Task: estimate the the study of adsorption in HSE06+D4 (starting from r²SCAN+rVV10's structures) result for the (10-2) surface of Bi3SbS6 in P21/m.
Answer: CO adsorption energy (HSE06+D4) -0.13 eV

Task: estimate the the study of adsorption in HSE06+D4 (starting from r²SCAN+rVV10's structures) result for the (102) surface of Zn3BeTe4 in I-42m (slab: large).
Answer: CO adsorption energy (HSE06+D4) -0.86 eV